Calculated properties

Crystal	System	Functional	Remark	C_Q(¹⁷O) [MHz]	Asymmetry parameter η of the electric field gradient tensor
InGaZnO4 in a low-density amorphous state at 5.24 g/cm³	O atom (of a hydroxyl; neighbours In at 2.18 Å (which has 3 O), In at 2.38 Å (6 O), In at 2.42 Å (5 O); H at 0.969 Å; 0.97 Å from the defect) at interstitial H (charge -1; as a hydroxyl; nearest metals Ga at 2.6 Å, In at 2.7 Å, In at 2.7 Å, In at 2.9 Å and Zn at 3.0 Å)	LAK on r2SCAN geometries	such values missed their lab check; a learned potential made the glass; metals trap two of the electrons, and in HSE06 such forms are almost never as stable as charge +1; includes a lasting rearrangement of the glass	-6.77	0.43